DFT results

formula, space group, method, calculated bandgap [eV]
Na2BaZnV2O8, P-3m1, r2SCAN, 4.08